r2SCAN meta-GGA run on S at the Σ7 symmetric tilt GB with (321) boundary plane and [-111] rotation axis in fcc Ir, substituting for Ir 1.8 Å from the boundary plane, one solute atom per 0.83 nm² (remark: this method missed its lab check) finished: solute segregation energy, referenced to a substitutional site in bulk Ir (negative values favour segregation) = -0.76 eV